First-principles data

Pb3 Se4 Sn3 Te2 (C2/m) by PET-OMAD-S (machine-learned potential) → Voigt–Reuss–Hill shear modulus 21.69 GPa, Young's modulus (Voigt–Reuss–Hill average) 56.35 GPa, Poisson's ratio νH in the Hill approximation 0.299, isotropic aggregate VP 3.203 km/s, isotropic aggregate VS 1.715 km/s, Debye temperature ΘD from the average sound velocity 185.5 K
RbBaP (F-43m) by PET-OMAD-S (machine-learned potential) → Voigt–Reuss–Hill shear modulus 4.57 GPa, Young's modulus (Voigt–Reuss–Hill average) 12.74 GPa, stiffness matrix element C11 37.75 GPa, stiffness matrix element C12 10.74 GPa, stiffness matrix element C44 1.76 GPa, Poisson's ratio νH in the Hill approximation 0.393
C2 N2 Se3 (Pnma), using the C2N2S3 cell parameters by SevenNet-l3i5+D3(BJ) (machine-learned potential) (remark: doubtful: it relaxed to a cell whose proportions differ from the given one's by over 8%) → Voigt–Reuss–Hill shear modulus 6.63 GPa, Young's modulus (Voigt–Reuss–Hill average) 18.31 GPa, Poisson's ratio νH in the Hill approximation 0.381
Co2PdPtMn8 intermetallic (C2/m) by MACE-MPA-0 (machine-learned potential) → Voigt–Reuss–Hill shear modulus 72.26 GPa, Young's modulus (Voigt–Reuss–Hill average) 164.9 GPa, Poisson's ratio νH in the Hill approximation 0.141, isotropic aggregate VP 4.285 km/s, isotropic aggregate VS 2.770 km/s, Debye temperature ΘD from the average sound velocity 388.7 K
ordered In0.8Ga0.2N (I-4) by r2SCAN → Voigt–Reuss–Hill shear modulus 63.73 GPa, Young's modulus (Voigt–Reuss–Hill average) 167.4 GPa, stiffness matrix element C11 217.8 GPa, stiffness matrix element C12 104.2 GPa, stiffness matrix element C13 126.4 GPa
zirconium tantalum carbide Zr4TaC5 (I4/m) by PET-OMat-S (machine-learned potential) → Voigt–Reuss–Hill shear modulus 167.3 GPa, Young's modulus (Voigt–Reuss–Hill average) 406.2 GPa, stiffness matrix element C11 483.2 GPa, stiffness matrix element C12 121.0 GPa, stiffness matrix element C13 106.7 GPa, stiffness matrix element C33 494.4 GPa
ErPt2Zn3 intermetallic (P6/mmm) by PET-OMat-S (machine-learned potential) → Voigt–Reuss–Hill shear modulus 45.73 GPa, Young's modulus (Voigt–Reuss–Hill average) 121.8 GPa, stiffness matrix element C11 172.0 GPa, stiffness matrix element C12 89.73 GPa, stiffness matrix element C13 85.99 GPa, stiffness matrix element C33 223.6 GPa
Au8Ag intermetallic (I4/mmm) by EAM (force field) → Voigt–Reuss–Hill shear modulus 29.44 GPa, Young's modulus (Voigt–Reuss–Hill average) 83.23 GPa, stiffness matrix element C11 211.3 GPa, stiffness matrix element C12 120.2 GPa, stiffness matrix element C13 149.8 GPa, stiffness matrix element C33 181.1 GPa
CoNi2In3 (P4/mmm) by SevenNet-0 (machine-learned potential) → Voigt–Reuss–Hill shear modulus 13.17 GPa, Young's modulus (Voigt–Reuss–Hill average) 38.23 GPa, stiffness matrix element C11 136.9 GPa, stiffness matrix element C12 132.0 GPa, stiffness matrix element C13 130.6 GPa, stiffness matrix element C33 134.9 GPa
Ba1 Hf1 O6 P2 (R-3m), using the BaB2HfO6 cell parameters by MACE-MPA-0+D3(BJ) (machine-learned potential) (remark: doubtful: a control may not isolate what it is meant to, or may not be quite as described) → Voigt–Reuss–Hill shear modulus 27.33 GPa, Young's modulus (Voigt–Reuss–Hill average) 74.86 GPa
cadmium iridium oxide Cd2IrO4 (P2/m), using the Mn2IrO4 cell parameters by SevenNet-0 (machine-learned potential) → Voigt–Reuss–Hill shear modulus 27.54 GPa, Young's modulus (Voigt–Reuss–Hill average) 77.93 GPa, Poisson's ratio νH in the Hill approximation 0.415, isotropic aggregate VP 4.437 km/s, isotropic aggregate VS 1.694 km/s, Debye temperature ΘD from the average sound velocity 250.6 K
PdNi2Al (P4/mmm) by PET-OMat-S (machine-learned potential) → Voigt–Reuss–Hill shear modulus 66.22 GPa, Young's modulus (Voigt–Reuss–Hill average) 176.9 GPa, stiffness matrix element C11 224.4 GPa, stiffness matrix element C12 171.8 GPa, stiffness matrix element C13 146.8 GPa, stiffness matrix element C33 234.8 GPa